1. Si–F bond scission via acid hydrolysis with H₃O⁺(aq) in the post-halogen-etch silicon model cluster Si(SiH₃)₃–F, adduct-free direct pathway, 1 M etchant, 6 added explicit waters: r²SCAN-D4/SMD//B3LYP-D4 (remark: this method missed its lab check; probably too high, as the hydronium must stay beside the bond) Gibbs energy barrier at 25 °C (largest rise from the reactants or any minimum reached first) 58.7 kJ/mol, log10 of the Eyring rate per bond in s⁻¹ (25 °C, 1 mol/L of etchant) 2.5
2. CCCCC adsorbed on Al/Cu-terminated θ-CuAl₂(101): r²SCAN+rVV10//rev-vdW-DF2 (remark: the same calculation in rev-vdW-DF2 missed its lab check; the surface itself rearranges) formation energy (against CH4(g) and H2(g)) 10.58 eV
3. zinc-blende ZnS (F-43m), P on S's site, net spin 1 μB at charge 0 and 0 μB at charge -1: DD-r²SCAN (remark: from an extrapolated curve; such barriers missed their lab check, and real ones can be far lower) classical capture barrier from the configuration-coordinate curves (hole capture at charge -1) 0.46 eV
4. Al2 Pt1 (Fm3̄m, no. 225), CaF2-type, hydrostatic tension: DFT-r2SCAN distance between the Pt-Al neighbours that the load stretches most (at 10% mean linear strain) 2.810 Å
5. Ga1 N1, S-vacancy pair (SN–VGa), charge +1, spin 3/2, about C3v symmetry, nucleus: N with 4 Ga at 1.94 to 1.96 Å, 2.98 Å from the atom with the most spin, mean of 6 alike: r²SCAN on HSE06 geometries (remark: the ground state is unsure) quadrupole coupling eQVzz/h of ¹⁴N -0.07 MHz, net spin on the atom (in its Voronoi cell) 0.041 electrons
6. low-cristobalite SiO₂ (101) facet terminated by single silanols at 4.9/nm², N atom (in C8H22HfN3; bonded to 2 C and Hf; one of 2 alike) of the adsorbed product of the step O-Hf(NEt2)3* + NH3 → O-Hf(NH2)(NEt2)2* + HNEt2 (earlier: Hf(NEt2)4 binds at O-H and loses NEt2 as HNEt2), adsorbed at a surface density of 0.61 × 10¹⁴ per cm²: HSE06 ΔSCF on r²SCAN+rVV10 geometries (remark: not checked against measurements; the product may have lower forms) core-level N 1s binding-energy shift (relative to N bonded to 2 C and Hf in gaseous Hf(NEt2)4) 0.14 eV
7. B2 Ti1 (P6/mmm, no. 191), interstitial In diffusion: PBEsol on r²SCAN geometries (remark: not checked against measurements) migration barrier (within the (001) plane) 3.59 eV, upper bound on the migration barrier (in all three dimensions) 3.83 eV, energy of the true interstitial above the lowest form, where it takes a host atom's site 3.33 eV, migration barrier as a true interstitial, never resting on a host atom's site 0.26 eV
8. amorphous GaZnO_x (Ga/Zn = 1/1), O atom (bonded to 2 Ga and 1 Zn; 2.34 Å from the defect) at an O vacancy (charge 0; the missing O was bonded to 1 Ga and 3 Zn; nearest metals Zn at 1.4 Å, Zn at 1.8 Å, Zn at 2.1 Å, Ga at 2.2 Å and Ga at 3.5 Å): HSE06 on r²SCAN geometries (remark: such values missed their lab check; a learned potential made the glass) quadrupole coupling C_Q of ¹⁷O 4.98 MHz
9. AlN(10-10), with one NH2 on each top Al and one H on each top N, band of the bend of NH bonded to three Al (mixed with the Mo-O stretch of O bonded to Mo; the lower in wavenumber of 2 such; one mode per cell) at the reacting site after the step N-H* + MoO2Cl2 → N-MoO2Cl* + HCl, 0.9 nm² cell: rev-vdW-DF2 (remark: not checked against measurements; the product may have lower forms) infrared intensity (per cell, field normal to the surface) 22 km/mol
10. gaseous Nb(tBu)Cl3, name: (tert-butyl)trichloroniobium: ωB97M-V//ωB97X-D3(BJ) (remark: not checked against measurements) adiabatic ionization energy 7.19 eV
11. a-In–Ga–Zn–O with cation ratio In:Ga:Zn = 3:2:1, O atom (bonded to 1 Ga and 2 Zn; 3.09 Å from the defect) at an O vacancy (charge +2; the missing O was bonded to 3 In and 1 Zn; nearest metals In at 2.3 Å, In at 2.3 Å, Zn at 2.5 Å, In at 2.5 Å and Ga at 3.4 Å): DFT-r2SCAN (remark: not checked against measurements; a learned potential made the glass; includes a lasting rearrangement of the glass; without the cell's charged background, about 0.2 eV higher per unit of positive charge; with the core hole its sign may differ) initial-state O 1s binding-energy shift (relative to its element's mean in the defect-free film) 0.06 eV, initial-state O 1s binding-energy shift (relative to the same atom without the defect) 0.26 eV
12. reaction Ir(cod)Cp(g) + 67/4 O2(g) → Ir(s) + 12 CO2(g) + CO(g) + 17/2 H2O(g), cod: 1,5-cyclooctadiene: ωB97M-V with measured sublimation enthalpies (remark: this method missed its lab check) reaction enthalpy at 298 K -71.95 eV
13. reaction Ni(CH2CHCH2)(Cp)* → Ni(Cp)* + CH2CHCH2* on Ni-terminated δ-Ni2Si(100) (axes b < a < c) precovered with 7.6 H per nm², in-plane cell area 1.05 nm²: RPBE//rev-vdW-DF2 (remark: the layer rearranges into a higher form than its reference, and a lower one may exist; an adsorbate's ring lies on the surface, and has nearly left its metal; close to its periodic image, so may depend on the cell's size; a lower path may have been missed; only an estimate, as no saddle converged; the reactant is unbound in this method, so this means little) activation barrier from the adsorbed reactant 0.21 eV
14. Ta(NtBu)(NEt2)3 adsorbed on Si(100)-(2×1), with one NH2 and one H on each dimer, and every NH2 on the same side of the row, 0.42 intact molecules per nm²: rev-vdW-DF2//r²SCAN+rVV10 (remark: not checked against measurements) adsorption energy (negative if bound) -0.79 eV
15. AlH₂(N(CH₃)₂)* → AlH(N(CH₃)₂)* + H* on Al-terminated Ni₂Al₃(101̄1): rev-vdW-DF2 Al-H distance in the transition state (breaking bond) 3.15 Å, magnitude of the transition state's imaginary frequency (rigid slab) 233 cm-1, zero-point correction to the forward barrier -0.06 eV
16. homogeneous gas-phase silylation step NbCl₅ + Si₂Cl₆ → Nb(SiCl₃)Cl₄ + SiCl₄: transition-state theory with Eckart tunneling on r²SCAN-D4//ωB97X-D3(BJ) (remark: not checked against measurements) log10 of the rate constant in cm³ molecule⁻¹ s⁻¹ (100 °C, high-pressure limit) -40.2, log10 of the rate constant in cm³ molecule⁻¹ s⁻¹ (200 °C, high-pressure limit) -35.0, log10 of the rate constant in cm³ molecule⁻¹ s⁻¹ (300 °C, high-pressure limit) -31.6, log10 of the rate constant in cm³ molecule⁻¹ s⁻¹ (400 °C, high-pressure limit) -29.2
17. cubic Sc₂O₃ (Ia3̄, no. 206), F-F pair (FO–FO), most stable configuration of each charge state: DFT-r2SCAN (remark: the pair may not be bound; not checked against measurements) transition level above valence band (+2/0) 4.23 eV, pressure coefficient of the transition level's height above the valence band (+2/0) 6 meV/GPa, pressure coefficient of the transition level's depth below the conduction band (+2/0) 2 meV/GPa
18. LiF surface with (100) orientation, ligand transfer F* + SiHCl(CH3)2 → H* + SiFCl(CH3)2, which hands H to a top Li atom (originally bonded to 5 F), surface area of 1.18 nm² per cell: r²SCAN+rVV10 (remark: the saddle may be that of another motion) Bader charge of the reacting Li atom at the transition state 0.90 e, Bader charge of the reacting F atom at the transition state -0.92 e, Bader charge of the reacting Si atom at the transition state 3.05 e, Bader charge of the reacting H atom at the transition state -0.80 e
19. borophosphosilicate glass (BPSG) with 3 B and 2 P atoms per 14 Si atoms (Si₂₈B₆P₄O₇₅ cell), reaction B-O + H2S → B-SH + H-O of one molecule with one B-O bond, for one 1.37 Å B–O bond chosen for a low-energy transition state, attacked B bonded to 3 O, leaving O bonded to 1 B and 1 Si with a bond angle of 118°: r²SCAN+rVV10 (remark: this method missed its lab check on reaction energies; the glass is a bond-switching model; the attacked bond doesn't fully break) reaction energy (from the free gas and the empty glass, negative if favourable) 0.73 eV
20. Al1 Ru1 (Pm3̄m, no. 221), random substitution of aluminum by tin, defect-to-lattice-site ratio 11.8:100, corresponding to 24% of the aluminum positions: r²SCAN on PBEsol geometries density of states at the Fermi level 0.74 states/(eV atom)
21. amorphous In-Ga-Zn oxide (In:Ga:Zn = 2:3:1), O atom (bonded to 2 In and 1 Ga; 3.65 Å from the defect) at an O vacancy (charge 0; the missing O was bonded to 1 In and 2 Ga; nearest metals In at 1.6 Å, Ga at 1.8 Å, Ga at 2.1 Å, In at 2.9 Å and In at 3.6 Å): DFT-r2SCAN (remark: not checked against measurements; a learned potential made the glass; with the core hole its sign may differ) initial-state O 1s binding-energy shift (relative to its element's mean in the defect-free film) -0.27 eV, initial-state O 1s binding-energy shift (relative to the same atom without the defect) -0.22 eV
22. bilayer of BiTeBr (Te-Bi-Br from the bottom) on BiTeBr (Br-Bi-Te from the bottom) in AcB CaB stacking, stacking notation starts at the bottom, capitals mark anions: optB86b-vdW (remark: not checked against measurements; sensitive to the choice of valence shells) interlayer spacing between the facing atomic planes 3.121 Å
23. In1 Pd2 (Pnma, no. 62), orientation-averaged, single crystal, diffuse surface scattering (p = 0): r²SCAN + spin-orbit coupling + a Boltzmann size-effect model (remark: not checked against measurements; its bulk resistivity comes from a calculation that missed its lab check) thin-film resistivity at 295 K (5 nm thick) 29.9 μΩ cm, thin-film resistivity at 295 K (10 nm thick) 22.3 μΩ cm, thin-film resistivity at 295 K (20 nm thick) 18.2 μΩ cm, thin-film resistivity at 295 K (50 nm thick) 15.6 μΩ cm
24. SiH2(NHtBu)2 adsorbed on bare Si0.5Ge0.5(100), with buckled dimers (p(2×2)), coverage 0.41 per nm², reacted: split into SiC4H12N (on Ge and Si) and C4H10N (on Si), 1 Si-N bond opened: HSE06-D3//r²SCAN+rVV10 (remark: the same calculation in r2SCAN+rVV10 missed its lab check; one random arrangement of the alloy; other products may be lower) reactive adsorption energy from the gas (negative if exothermic) -2.96 eV
25. monoclinic HfO2 (P21/c), Si on Hf's site next to Zr on Hf's site, charge -1, spin 1/2, about C1 symmetry, nucleus: O with 3 Hf at 2.07 to 2.13 Å, 2.75 Å from the atom with the most spin: DFT-HSE06 net p spin on the atom (in its PAW sphere) 0.022 electrons
26. monolayer GaSe-type AlSe on a polar monolayer of α-In2Se3-type Ga2Se3, 1×1 on 1×1 cells, the polar layer strained to fit, as the polar layer's dipole switches from away from GaSe-type AlSe to toward it: rev-vdW-DF2 (remark: not checked against measurements; sensitive to the choice of valence shells) change in energy 0.92 meV/Å²
27. amorphous In-Ga oxide (In:Ga = 2:1), H atom (neighbours In at 1.73 Å (which has 4 O); nearest O at 2.26 and 2.67 Å; H at 1.287 Å) at two interstitial H from a split H2 (charge 0; as one H on metal and a hydroxyl; the metals nearest to either H are In at 1.7 Å, Ga at 2.5 Å, In at 2.7 Å, In at 2.8 Å and In at 3.0 Å): LAK on r²SCAN geometries (remark: such values missed their lab check, which had only other elements; a learned potential made the glass) quadrupole coupling C_Q of ²H 0.072 MHz, field-gradient asymmetry η 0.22
28. beta-Ga₂O₃, W substituting for Ga (WGa), six-fold coordinated Ga site, charge +2, 1 unpaired spin, without free-carrier scattering, 1e20 cm⁻³, directional average: HSE06 (partly with r²SCAN force constants) + T-matrix and Boltzmann transport (remark: the same calculation in r2SCAN missed its lab check on dopants that give free carriers; the defect's scattering is probably a little low; leaves out scattering by the defect's spin or reorientation) lattice thermal conductivity at 300 K (free paths limited by boundaries to 20 nm) 4.85 W/(m K), lattice thermal conductivity at 300 K (free paths limited by boundaries to 100 nm) 7.24 W/(m K), lattice thermal conductivity at 300 K (free paths limited by boundaries to 1000 nm) 10.6 W/(m K)
29. amorphous InGaO_x (In/Ga = 3/1), In atom (bonded to 6 O; 3.85 Å from the defect) at interstitial H (charge +1; as a hydroxyl; nearest metals In at 2.4 Å, In at 2.4 Å, In at 2.8 Å, In at 2.9 Å and In at 2.9 Å): DFT-r2SCAN (remark: not checked against measurements; a learned potential made the glass; without the cell's charged background, about 0.2 eV higher per unit of positive charge; with the core hole its sign may differ) initial-state In 1s binding-energy shift (relative to its element's mean in the defect-free film) 0.05 eV, initial-state In 1s binding-energy shift (relative to the same atom without the defect) 0.11 eV
30. TaN (P-62m), Al migration by the interstitial mechanism: optB86b-vdW on r²SCAN geometries (remark: not checked against measurements; a lower path may be missing) migration barrier (along [001]) 1.69 eV, migration barrier (in all three dimensions) 2.09 eV
31. one N atom on free-standing monolayer 1H-MoS₂ with O in place of one S of the upper face, deposited from below, where it comes to rest: RPBE-D3(0) on r²SCAN+rVV10 geometries net spin moment 1 μB
32. 3C-SiC, Zn substituting for Si (ZnSi), 3C polytype, charge 0, spin 1, about C3v symmetry, nucleus: Si with 4 C at 1.85 to 1.89 Å, 1.85 Å from the atom with the most spin, mean of 3 alike: DD-PBE0 on HSE06 geometries (remark: the isotropic part lacks core polarization) isotropic ²⁹Si hyperfine coupling a 9.86 MHz, axial ²⁹Si hyperfine coupling b (A∥ = a + 2b) 0.17 MHz